Simulation summary

With r2SCAN meta-GGA, we obtain for the (100) surface plane of orthorhombic La3Ni2Ge2 [Immm, No. 71] (slab thickness = 4.3 Å) a workfunction of 3.19 eV. Calculations on a (100) film of Pd2Au2Bi (about 14 Å thick (on the ordered crystal's own axes), with Pt for the outermost Au) with HSE12 (remark: doubtful: the cells may differ in a second way, such as a distortion that only some of them made, so their differences needn't come from the stated change) yield a workfunction of 4.52 eV. Calculations on the (110) surface plane of cubic YbHg [Pm-3m, No. 221] (slab thickness = 13.0 Å) with r2SCAN meta-GGA yield a workfunction of 3.33 eV. With DFT (PBEsol), we obtain for the (001) surface of CoGe [Pnma] (12.1 Å film) a workfunction of 4.58 eV. Calculations on a (10-10) film of ScPtSn (about 8 Å thick, with Pd for the outermost Pt) with DFT (PBEsol) yield a workfunction of 4.60 eV. With r2SCAN meta-GGA, we obtain for the (110) surface plane of tetragonal SrLa4Se5 [I4/mmm, No. 139] (slab thickness = 12.1 Å) a workfunction of 2.30 eV. Calculations on the (110) surface of Ti3PdNi2 [P4/mmm] (7.9 Å film) with HSE06 hybrid DFT yield a workfunction of 4.05 eV. Calculations on the (100) surface plane of tetragonal ZrNi2Si2 [P4/nmm, No. 129] (slab thickness = 7.6 Å) with HSE06 hybrid DFT yield a workfunction of 4.33 eV.